First-principles data

Formula, Space group, Functional, Result
NaAgCl₂, P4̄m2, DFT (PBEsol), crystallographic density D_x 3.092 g cm⁻³; mean nearest-neighbour distance 2.582 Å; Na–neighbour distance averaged over the 4 closest atoms 2.662 Å
Ta₂Nb₂As₅P₃, P1, r2SCAN meta-GGA, crystallographic density D_x 8.093 g cm⁻³; mean nearest-neighbour distance 2.547 Å; lattice parameter a 4.892 Å; length of lattice vector b 6.737 Å; unit-cell edge length c 6.987 Å; As–neighbour distance averaged over the 6 closest atoms 2.691 Å
BaPtNiAs₂, I4̄m2, r2SCAN meta-GGA, crystallographic density D_x 8.338 g cm⁻³; mean nearest-neighbour distance 2.652 Å; lattice parameter a 4.245 Å; unit-cell edge length c 11.96 Å; mean distance d_avg of the 4 nearest atoms from the Pt site 2.442 Å
BaSr3Mg2As4, Cm, r2SCAN meta-GGA, crystallographic density D_x 4.157 g cm⁻³; mean nearest-neighbour distance 2.869 Å; lattice parameter a 16.71 Å; length of lattice vector b 4.467 Å; unit-cell edge length c 8.011 Å; β angle of the conventional unit cell 90.73 °
CsAgCaTe2, I-4m2, r2SCAN meta-GGA, crystallographic density D_x 4.734 g cm⁻³; mean nearest-neighbour distance 3.212 Å; lattice parameter a 4.831 Å; unit-cell edge length c 16.11 Å; mean distance d_avg of the 8 nearest atoms from the Ca site 3.203 Å
ordered TiS₁.₅Se₀.₅, Pm, r2SCAN+rVV10, crystallographic density D_x 3.744 g cm⁻³; mean nearest-neighbour distance 2.435 Å; lattice parameter a 5.861 Å; length of lattice vector b 3.439 Å; unit-cell edge length c 5.961 Å; β angle of the conventional unit cell 90.06 °
IrPt2Cu, Pmmm, DFT (PBEsol), crystallographic density D_x 19.18 g cm⁻³; mean nearest-neighbour distance 2.676 Å; lattice parameter a 2.716 Å; length of lattice vector b 3.832 Å; unit-cell edge length c 5.371 Å; mean distance d_avg of the 12 nearest atoms from the Ir site 2.707 Å
Ti2RhAl8, P4/mmm, r2SCAN meta-GGA, crystallographic density D_x 3.952 g cm⁻³; mean nearest-neighbour distance 2.648 Å; lattice parameter a 4.064 Å; unit-cell edge length c 10.54 Å; mean distance d_avg of the 8 nearest atoms from the Rh site 2.466 Å
AgMg₂BO₄, I4̄2m, r2SCAN meta-GGA, crystallographic density D_x 4.588 g cm⁻³; mean nearest-neighbour distance 1.724 Å; lattice parameter a 4.747 Å; unit-cell edge length c 7.428 Å; mean distance d_avg of the 4 nearest atoms from the Mg site 1.996 Å
TaZrWMo, P4mm, r2SCAN meta-GGA, crystallographic density D_x 12.97 g cm⁻³; mean nearest-neighbour distance 2.813 Å; lattice parameter a 3.258 Å; unit-cell edge length c 6.654 Å; mean distance d_avg of the 8 nearest atoms from the Zr site 2.897 Å
Ba₂SrH₃O₃Br₃, R3, r2SCAN meta-GGA, crystallographic density D_x 4.259 g cm⁻³; mean nearest-neighbour distance 1.831 Å; lattice parameter a 7.574 Å; unit-cell edge length c 15.38 Å; Sr–neighbour distance averaged over the 3 closest atoms 2.462 Å; Ba–neighbour distance averaged over the 3 closest atoms 2.641 Å
ScAlF₆, R3̄, DFT (PBEsol), crystallographic density D_x 2.776 g cm⁻³; mean nearest-neighbour distance 1.834 Å; lattice parameter a 5.398 Å; unit-cell edge length c 13.22 Å; Al–neighbour distance averaged over the 6 closest atoms 1.809 Å; Sc–neighbour distance averaged over the 6 closest atoms 2.008 Å
LiZrIrGe, F4̄3m, r2SCAN meta-GGA, crystallographic density D_x 9.879 g cm⁻³; mean nearest-neighbour distance 2.706 Å; lattice parameter a 6.249 Å; mean distance d_avg of the 8 nearest atoms from the Ge site 2.706 Å
BeNbOsGa, F-43m, HSE06 hybrid DFT, crystallographic density D_x 10.86 g cm⁻³; mean nearest-neighbour distance 2.620 Å; lattice parameter a 6.050 Å; mean distance d_avg of the 8 nearest atoms from the Be site 2.620 Å
AgSbSe, Pmn2₁, r2SCAN meta-GGA, crystallographic density D_x 6.760 g cm⁻³; mean nearest-neighbour distance 2.616 Å; lattice parameter a 4.001 Å; length of lattice vector b 5.572 Å; unit-cell edge length c 6.802 Å; mean distance d_avg of the 6 nearest atoms from the Ag site 2.798 Å
Fr₃Cs₃H₂Br₄, C2/m, r2SCAN meta-GGA, crystallographic density D_x 4.281 g cm⁻³; mean nearest-neighbour distance 3.495 Å; lattice parameter a 26.28 Å; length of lattice vector b 5.007 Å; unit-cell edge length c 8.675 Å; β angle of the conventional unit cell 109.3 °